A native osmium interstitial (Os_{i}) in Os2Al3 intermetallic (I4/mmm) was studied in GGA-PBEsol (remark: the same calculation in r2SCAN missed its lab check on diffusion in compounds; its lowest form is Os on Al's site plus Al interstitial; a lower path may exist; uses lower magnetic states in which it wasn't relaxed), where its activation energy for migration within the ab plane equals 0.60 eV, its Q⊥c (formation plus migration), stoichiometric crystal at 300 °C equals 6.97 eV, its basal-plane migration barrier relative to the lowest metastable state on the path equals 0.25 eV, its E_sp − E_unrec (⊥ c), saddle point minus unreconstructed defect equals 0.23 eV, its migration energy E_m (∥ c) equals 1.06 eV and its Q∥c (formation plus migration), stoichiometric crystal at 300 °C equals 7.43 eV.
Within GGA-PBEsol, diffusion of the Ni vacancy in bulk fluorite NiSi2 (remark: not checked against measurements) is found to have a barrier to migration of 2.15 eV.
Within HSE06 hybrid DFT, As migration by the interstitial mechanism in 3C-SiC (F-43m) (path: the lowest for long-range travel, charge +1) (remark: a change of spin could lower the barrier; not checked against measurements) is found to have an activation barrier for hopping of 3.32 eV.
Within PBEsol on r²SCAN geometries, Au migration by the vacancy mechanism in Ti2N (P42/mnm) (on Ti's site, paired with a vacancy of Ti) (remark: not checked against measurements; activation energies built on it missed their lab check) is found to have a migration barrier E_m (∥ [001]) of 2.42 eV, an E_m (3D), upper bound of 2.79 eV and a highest saddle-point energy for solute jumps, relative to the most stable solute–vacancy pair of 1.00 eV.
Within GGA-PBEsol, a native silicon interstitial (Si_{i}) in Pd2Si (palladium silicide) (P-62m) (remark: the same calculation in r2SCAN missed its lab check on diffusion in compounds; the crystal distorts easily, so it may depend on the cell) is found to have a migration energy E_m (∥ c) of 0.00 eV and a Q∥c (formation plus migration), stoichiometric crystal at 300 °C of 0.75 eV.
A native silicon interstitial (Si_{i}) in VSi2 (vanadium silicide) (P6_222) was studied in GGA-PBEsol (remark: the same calculation in r2SCAN missed its lab check on diffusion in compounds), where its activation energy for migration within the ab plane equals 0.79 eV, its Q⊥c (formation plus migration), stoichiometric crystal at 300 °C equals 5.43 eV, its migration energy E_m (∥ c) equals 0.79 eV and its Q∥c (formation plus migration), stoichiometric crystal at 300 °C equals 5.43 eV.
Within GGA-PBEsol, surface V_Si on OsSi(110) (CsCl prototype, Os/Si termination) (unreconstructed) (remark: the same calculation in r2SCAN missed its lab check on pure metals' adatoms; this ideal face wouldn't be stable in equilibrium) is found to have an energy barrier to migration parallel to [001] of 0.53 eV, an Arrhenius activation energy for diffusion (formation + migration) in direction [001], stoichiometric material at 300 °C of 3.18 eV, an energy barrier to migration at right angles to [001] of 1.76 eV and a sum of formation and migration energies for diffusion across [001], stoichiometric composition at 300 °C of 4.42 eV.
Within GGA-PBEsol, Pt migration by the interstitial mechanism in bixbyite In2O3 (Ia-3) (path: the lowest for long-range travel, charge +2) (remark: depends on the cell's size; not checked against measurements) is found to have an activation barrier for hopping of 1.29 eV, a migration volume ΔV_m = ∂E_m/∂P of 7.6 Å³, a rate of change of the diffusion barrier with equibiaxial tensile strain in the (001) plane, lowest value over orientations of -123 meV/%, a rate of change of the diffusion barrier with equibiaxial tensile strain in the (001) plane, highest value over orientations of -18 meV/%, a (∂E_m/∂ε)_min over orientations, uniaxial stress along [110], tension positive of -105 meV/% and a highest change in migration barrier per unit tensile strain over all orientations, uniaxial stress along [110] of 93 meV/%.